Computed values

non-crystalline SiO2 with 4.1 surface OH groups per square nanometer, reaction O-H* + Ru(EtCp)2 → O-Ru(EtCp)* + EtCpH (Ru(EtCp)2 = bis(ethylcyclopentadienyl)ruthenium) at a full inhibitor layer of 1,2,4-triazole (bound by triazole + OH* → C2H2N3* + H2O; 3.4 per nm²), less one molecule per cell,, simulation cell cross-section 1.45 nm²
functional: rev-vdW-DF2//r2SCAN+rVV10
remark: not checked against measurements; one patch of a glass that a learned potential made; the slab has a lower form
apparent activation energy relative to the separated reactants: 1.35 eV
energy barrier with respect to the adsorbed state: 2.20 eV
adsorbed-product state energy with respect to the isolated reactants: 0.48 eV
E(separated products) − E(separated reactants): 1.69 eV